DFT results

Calculations on the reaction La-O + CH3OH → La-OCH3 + H-O of one molecule with one La-O bond in a-La₂O₃ (reaction product at a typical 2.48 Å bond, attacked La 7-fold coordinated by O, leaving O bound to 4 La at 93°, 98° and 103° to the bond) with r2SCAN+rVV10 (remark: a learned potential made the glass; other bonds change too; the molecule falls apart with no barrier; the attacked bond doesn't fully break) yield a partial charge of the attacked lanthanum from Bader analysis of 2.06 e, a Bader charge on the leaving O atom of -1.36 e, a Bader charge of the oxygen from the molecule of -1.25 e and an AIM charge on the hydrogen atom being transferred of 0.58 e.